Relaxed structures from a DFT study of interstitial C near the interface of SiO2 on Si(001) (model 2)

They can include metastable forms and reference structures, such as a clean host or a free molecule. Learned potentials proposed many of the starting structures, and made any amorphous part.

A periodic cell (CH12O168Si334), relaxed in HSE06:
515
Lattice="12.1738 12.1738 0 -12.1738 12.1738 0 0.0833 -0.0539 29.9199" pbc="T T T"
H -0.065 8.167 0.076
H -0.072 20.335 0.067
Si -3.123 6.939 0.217
Si -3.127 19.114 0.227
Si -5.15 10.741 0.553
Si 7.03 10.742 0.554
Si 4.112 5.254 0.689
O -4.331 7.92 0.691
O 7.837 7.919 0.698
Si 4.108 17.43 0.684
Si -11.238 12.574 0.837
Si 0.935 12.574 0.839
O -3.566 5.564 0.942
O -3.568 17.738 0.949
Si -2.119 3.005 1.114
O 3.905 6.804 1.093
Si -1.024 7.745 1.108
Si -2.121 15.178 1.111
O 3.906 18.979 1.092
Si -1.027 19.921 1.107
Si 0.014 4.092 1.246
O -10.125 11.426 1.174
O 2.049 11.427 1.176
H -8.642 13.4 1.18
H 3.536 13.397 1.161
Si 4.922 13.927 1.242
Si 0.012 16.269 1.237
Si -1.26 11.633 1.285
Si 10.913 11.635 1.281
Si -7.254 13.929 1.25
O 2.995 9.1 1.91
O 2.995 21.276 1.91
Si -4.857 8.841 1.96
Si 7.316 8.844 1.964
Si -6.015 12.222 2.232
Si 6.158 12.222 2.23
Si 1.135 2.332 2.31
Si -3.435 4.592 2.252
Si 1.133 14.509 2.306
Si -3.433 16.763 2.256
Si 3.553 7.655 2.438
Si -7.425 15.934 2.385
Si 4.745 15.931 2.378
Si 3.552 19.829 2.437
Si -0.122 6.068 2.483
Si -1.173 9.645 2.487
Si -9.654 10.563 2.477
Si 2.521 10.562 2.478
Si -2.243 13.319 2.501
Si 9.926 13.318 2.501
Si -0.124 18.242 2.479
Si -1.178 21.821 2.484
Si -6.579 8.009 3.53
Si 5.596 8.011 3.532
Si 6.741 16.446 3.547
Si -3.137 9.19 3.635
Si 9.035 9.19 3.638
Si -7.811 11.498 3.63
Si 4.364 11.496 3.63
Si -5.428 16.45 3.551
Si 2.963 3.005 3.688
Si 1.8 6.677 3.715
Si -4.234 12.835 3.651
Si 7.936 12.832 3.652
Si 2.962 15.177 3.683
Si 1.797 18.851 3.712
Si -1.898 5.462 3.838
Si 0.645 10.217 3.847
Si -1.896 17.635 3.84
Si 0.639 22.392 3.842
Si -0.521 1.811 3.886
Si -0.518 13.988 3.888
Si -6.037 6.126 4.905
Si 6.142 6.131 4.909
Si -7.227 9.722 5.035
Si 4.949 9.721 5.038
Si -3.671 10.996 5.03
Si 8.496 10.995 5.034
Si -8.487 13.342 4.984
Si 3.685 13.341 4.981
Si -4.853 14.657 4.998
Si 7.313 14.652 4.999
Si 2.401 4.839 5.058
Si -2.528 7.355 5.056
Si 0.059 12.106 5.139
Si 2.397 17.011 5.053
Si -2.529 19.528 5.058
Si 0.052 24.279 5.138
Si -1.195 3.656 5.165
Si 1.237 8.426 5.186
Si -1.192 15.832 5.168
Si 1.228 20.601 5.18
Si 4.303 5.485 6.313
Si 4.295 17.653 6.309
Si -4.31 6.703 6.408
Si -0.663 7.89 6.442
Si -9.066 9.098 6.413
Si 3.12 9.094 6.423
Si -5.458 10.367 6.415
Si 6.712 10.363 6.425
Si -1.827 11.542 6.413
Si 10.341 11.538 6.413
Si -10.274 12.739 6.421
Si 1.906 12.737 6.425
Si -6.674 14.015 6.35
Si 5.492 14.005 6.357
Si -3.051 15.213 6.433
Si 9.118 15.207 6.428
Si -4.308 18.881 6.419
Si -0.667 20.061 6.444
Si 0.625 4.272 6.488
Si 0.628 16.446 6.493
Si -6.06 12.204 7.733
Si 6.099 12.191 7.75
Si -7.273 15.844 7.716
Si 4.888 15.835 7.718
Si 3.685 19.444 7.745
Si 1.261 2.402 7.771
Si -3.662 4.873 7.762
Si -0.019 6.089 7.819
Si 3.706 7.271 7.762
Si -4.884 8.531 7.765
Si 7.291 8.532 7.783
Si -1.22 9.733 7.788
Si -9.689 10.925 7.78
Si 2.498 10.923 7.785
Si -2.419 13.375 7.764
Si 9.745 13.369 7.764
Si 1.263 14.575 7.774
Si -3.659 17.052 7.773
Si -0.023 18.262 7.825
Si -1.231 21.902 7.789
Si -0.582 1.781 9.113
Si 3.084 3.051 9.103
Si 1.847 6.717 9.117
Si -6.701 7.918 9.121
Si -3.055 9.118 9.118
Si 9.12 9.118 9.138
Si 0.637 10.342 9.123
Si -7.867 11.596 9.099
Si 4.303 11.574 9.138
Si -4.236 12.771 9.11
Si 7.928 12.761 9.113
Si -0.575 13.959 9.12
Si 3.077 15.214 9.12
Si -5.469 16.43 9.133
Si 6.698 16.424 9.117
Si 1.84 18.89 9.124
Si 0.62 22.511 9.123
Si -1.844 5.459 9.15
Si 5.492 7.91 9.16
Si -1.842 17.635 9.166
Si 2.463 4.881 10.449
Si -7.283 9.78 10.447
Si -1.217 3.6 10.458
Si -6.063 6.1 10.462
Si 6.141 6.093 10.51
Si -2.435 7.315 10.48
Si 1.243 8.534 10.499
Si 4.892 9.758 10.505
Si -3.63 10.951 10.471
Si 8.536 10.95 10.491
Si 0.036 12.148 10.514
Si 12.192 12.144 10.514
Si -8.486 13.399 10.474
Si 3.671 13.384 10.504
Si -4.861 14.576 10.469
Si 7.296 14.568 10.459
Si -1.216 15.773 10.473
Si 2.449 17.049 10.458
Si -2.433 19.489 10.503
Si 1.228 20.71 10.506
Si 0.621 4.254 11.77
Si 4.291 5.486 11.818
Si -4.253 6.731 11.835
Si -0.614 7.936 11.836
Si -9.11 9.232 11.808
Si -5.467 10.379 11.807
Si -10.301 12.771 11.842
Si -3.034 15.127 11.829
Si 9.126 15.136 11.802
Si 0.612 16.427 11.796
Si 4.288 17.661 11.801
Si 3.057 9.181 11.864
Si 6.724 10.362 11.856
Si -1.799 11.501 11.853
Si 10.356 11.52 11.881
Si 1.861 12.763 11.897
Si -6.671 13.979 11.855
Si 5.496 13.97 11.863
Si -4.209 18.875 11.903
Si -0.621 20.109 11.87
Si 1.26 2.453 13.125
Si -3.659 4.824 13.072
Si -0.024 6.071 13.106
Si 3.713 7.338 13.146
Si 3.73 19.567 13.059
Si -4.799 8.618 13.177
Si 7.392 8.593 13.235
Si -6.131 12.129 13.23
Si -2.458 13.284 13.205
Si 9.691 13.327 13.226
Si 1.229 14.635 13.176
Si -7.246 15.84 13.17
Si 4.907 15.835 13.17
Si -3.577 16.971 13.164
Si -0.04 18.236 13.15
Si -1.174 9.722 13.293
Si 2.425 10.937 13.331
Si -9.72 10.984 13.295
Si 6.046 12.13 13.259
Si -1.185 21.911 13.317
Si 1.836 19.019 14.279
Si -0.576 1.815 14.43
Si -1.875 5.421 14.425
Si 1.818 6.737 14.37
Si 3.098 3.042 14.482
Si -6.633 7.995 14.459
Si 5.553 7.955 14.516
Si -0.604 13.955 14.471
Si 3.077 15.251 14.512
Si -5.401 16.432 14.527
Si 6.753 16.455 14.511
Si -4.306 12.658 14.578
Si 7.841 12.729 14.636
Si -1.79 17.506 14.595
Si -3.019 9.176 14.659
Si 9.174 9.156 14.727
Si -7.899 11.526 14.71
Si 4.266 11.481 14.709
Si 0.622 22.602 14.703
Si 0.603 10.329 14.752
Si 2.776 17.351 15.539
Si 2.56 4.979 15.671
Si -1.207 3.606 15.759
Si -5.725 6.258 15.751
Si -2.707 7.132 15.8
Si -4.838 14.564 15.819
Si -5.76 18.374 15.813
Si 3.634 13.421 15.908
Si -8.535 13.452 15.943
Si 7.33 14.663 15.914
Si -2.683 19.256 15.886
Si 1.229 20.637 15.872
Si -0.036 0.177 16
Si 1.175 8.343 15.966
Si -0.036 12.279 16.005
Si -1.186 15.629 15.982
Si -7.285 9.61 16.062
Si 4.866 9.571 16.102
Si -3.69 10.95 16.143
Si 8.483 10.992 16.154
O -4.23 6.689 16.386
O -4.24 18.823 16.423
Si 0.618 4.482 16.923
Si 4.379 18.361 16.913
Si 4.254 6.027 16.998
Si -0.675 7.285 17.103
C 0.187 15.716 17.133
Si -0.542 19.63 17.108
Si -2.096 12.403 17.239
Si 10.094 12.452 17.238
Si -6.649 14.13 17.179
Si 5.43 14.164 17.21
Si -2.947 14.692 17.182
Si 9.335 14.791 17.173
Si 1.222 17.117 17.203
Si 3.244 20.475 17.221
Si 3.226 8.209 17.27
Si 1.838 12.91 17.331
Si -10.4 13.105 17.332
Si -5.436 9.933 17.535
Si 6.732 9.996 17.54
O -0.041 5.851 17.56
O 0.424 18.436 17.724
H 2.257 11.732 18.131
O 4.826 15.389 18.114
O -6.888 15.478 18.055
H -10.039 11.97 18.216
O -6.156 12.999 18.23
O 5.981 13.072 18.27
Si 1.137 14.896 18.354
O 2.335 16.323 18.439
O -0.844 20.545 18.404
Si 1.456 3.021 18.505
O -0.912 8.019 18.521
Si 4.012 16.72 18.498
O -3.028 3.402 18.627
O -3.207 15.439 18.644
Si 4.272 4.401 18.672
O 3.001 20.707 18.835
O 3 8.489 18.878
O 2.882 3.637 19.022
Si -6.163 11.594 19.01
Si 6.005 11.648 19.024
O -2.277 10.12 19.167
Si -4.977 8.316 19.342
Si 7.299 8.409 19.312
O 9.787 10.228 19.305
O -3.323 20.022 19.297
Si -1.697 11.611 19.397
Si 10.455 11.694 19.42
O -5.976 7.009 19.462
O 6.261 7.154 19.487
O -3.409 7.832 19.466
Si -1.957 20.873 19.503
Si -1.98 8.597 19.557
O -7.657 11.39 19.616
O 4.523 11.399 19.639
O 0.475 2.954 19.792
O -0.128 11.67 19.857
O 0.701 14.933 19.908
O -0.144 23.859 19.855
O 4.494 17.157 19.98
O 4.903 4.941 20.057
O -5.116 11.67 20.245
Si 8.901 15.419 20.223
O 7.062 11.74 20.252
Si -3.277 15.321 20.255
Si 2.901 20.53 20.445
Si 2.942 8.307 20.486
H -5.277 9.122 20.548
H 7.148 9.214 20.545
O 7.873 14.203 20.468
Si 5.398 6.365 20.629
Si 5.235 18.477 20.587
O -2.535 12.182 20.66
O 9.643 12.355 20.656
O -4.257 14.107 20.656
O -9.872 12.228 20.789
O 2.3 12.174 20.822
O -1.788 15.026 20.804
O -1.866 2.947 20.947
O 1.441 7.907 20.938
O 1.409 20.084 20.87
O -1.236 20.745 20.926
O -3.963 4.518 20.956
O 4.077 7.248 20.981
O -1.224 8.608 20.973
Si -8.55 11.292 20.953
Si 3.638 11.262 20.978
Si 8.102 12.703 21.015
O -3.884 16.623 21.011
O 4.04 19.498 20.977
Si -4.055 12.562 21.066
Si -0.287 2.771 21.194
O 3.255 9.717 21.187
O -9 9.765 21.16
Si -11.446 12.116 21.165
Si 0.723 12.063 21.193
Si -0.245 14.856 21.211
Si 0.018 7.879 21.712
Si 0.008 20.048 21.68
O 0.136 1.319 21.753
O -0.435 6.336 21.783
O 0.108 13.41 21.841
O 6.138 18 21.85
O -0.429 18.503 21.793
O -5.831 18.163 21.898
O -7.657 11.71 22.223
O 4.528 11.703 22.242
O 0.126 3.834 22.319
O 0.627 10.907 22.288
O 0.091 15.977 22.304
Si -4.825 16.947 22.304
Si 7.274 16.91 22.272
O 0.625 23.167 22.292
H -4.244 12.351 22.502
H 7.911 12.587 22.462
O 6.596 15.507 22.737
O -5.616 15.6 22.752
Si -0.174 17.422 22.949
Si -0.195 5.27 22.956
O 0.102 20.796 23.123
O 0.089 8.584 23.178
O -4.016 5.226 23.548
Si 0.037 22.363 23.541
Si 0.03 10.157 23.567
O -3.941 17.381 23.596
O -7.208 13.733 23.741
O 1.137 17.914 23.729
O 1.089 5.777 23.768
O -1.474 10.709 23.811
O 10.7 10.717 23.798
Si -7.586 12.171 23.762
Si 4.579 12.156 23.783
O 4.942 13.721 23.773
O -1.443 5.295 23.961
O -1.378 17.462 24.006
Si -6.08 14.817 24.09
Si 6.094 14.784 24.099
O -9.032 11.905 24.432
O 3.129 11.884 24.439
Si -2.828 4.8 24.579
O -6.463 11.383 24.599
O 5.699 11.371 24.624
Si -2.76 16.955 24.624
O -2.701 3.188 24.713
O -2.629 15.343 24.747
O -3.977 10.611 24.799
O 8.195 10.626 24.787
O -4.854 14.046 24.833
O 0.967 22.633 24.843
O 0.958 10.448 24.866
O 7.294 14.007 24.874
O 3.195 5.208 25.038
O 5.565 6.348 24.961
O -5.875 8.871 24.973
O 6.313 8.863 24.971
Si -2.46 11.079 25.038
Si 9.714 11.092 25.025
O 5.468 15.923 25.042
O 3.213 17.384 25.035
O 5.579 18.53 24.96
O -6.73 15.907 25.076
Si 1.615 5.397 25.227
O -2.535 12.698 25.215
O 9.644 12.712 25.199
Si 1.63 17.563 25.209
Si -5.466 10.383 25.357
Si 6.716 10.376 25.36
Si -3.351 14.081 25.446
Si 8.812 14.084 25.443
Si 4.708 5.087 25.503
Si -9.806 10.968 25.486
Si 2.364 10.95 25.502
Si 4.726 17.265 25.493
O 0.936 3.979 25.66
O 0.957 16.146 25.65
Si -6.161 7.595 25.899
Si 6.023 7.584 25.893
O -8.881 9.709 25.9
O 3.291 9.692 25.91
O -3.034 5.478 26.039
O -2.983 17.626 26.084
O 1.259 6.619 26.229
O -1.874 10.187 26.249
O 10.298 10.202 26.238
O 1.252 18.793 26.197
O -9.292 14.612 26.561
O 2.896 14.604 26.562
O -4.821 19.391 26.728
Si 1.358 2.905 26.803
O -4.841 7.239 26.755
Si 1.371 15.073 26.797
O 0.422 1.56 26.866
O -7.358 7.895 26.938
O 4.839 7.896 26.945
O 2.112 11.739 26.884
O -10.067 11.754 26.868
O 0.435 13.729 26.86
O -5.541 10.549 26.984
O 6.653 10.535 26.989
O -3.405 14.375 27.031
O 8.8 14.387 27.027
O 4.717 5.141 27.119
O 4.73 17.309 27.108
H -8.575 14.797 27.172
H 3.613 14.795 27.173
Si -3.927 6.019 27.278
Si -8.471 8.992 27.299
Si 3.718 8.984 27.309
Si -3.916 18.18 27.286
O -0.165 8.506 27.524
O -0.181 20.674 27.5
Si 1.077 7.43 27.617
Si -1.059 9.874 27.596
Si 1.064 19.601 27.589
Si -1.064 22.049 27.583
Si -11.29 12.397 27.691
Si 0.888 12.396 27.695
O -4.887 16.966 27.763
O 7.292 16.969 27.765
O -0.185 11.207 27.884
O 2.394 20.467 27.934
O -0.18 23.375 27.878
O 2.415 8.286 27.958
O -6.77 15.077 28.1
O 5.41 15.075 28.094
O 1.17 3.687 28.187
O 1.175 15.856 28.179
Si -6.421 16.666 28.157
Si 5.758 16.664 28.154
O -7.772 10.034 28.336
O 4.415 10.036 28.337
O -6.71 12.454 28.299
O 5.486 12.451 28.291
Si -6.365 10.859 28.372
Si 5.825 10.855 28.372
O -3.05 6.577 28.528
O -2.889 12.325 28.535
O 9.288 12.328 28.529
Si 8.877 13.892 28.547
O -3.057 18.753 28.539
Si -3.311 13.886 28.551
O 0.892 18.445 28.728
O 0.9 6.275 28.757
O -2.181 9.784 28.784
O -2.184 21.961 28.773
Si -6.333 13.836 29.059
Si 5.853 13.835 29.053
O -10.899 12.891 29.185
O 1.275 12.894 29.188
Si 1.302 4.792 29.332
O -4.739 13.974 29.291
O 7.446 13.986 29.282
Si 1.298 16.969 29.318
O -2.316 2.65 29.426
O -2.33 14.824 29.425
Si -2.785 11.089 29.612
Si 9.392 11.091 29.605
O -6.7 17.289 29.61
O 5.47 17.289 29.605
O 2.862 4.75 29.811
O 2.857 16.936 29.802
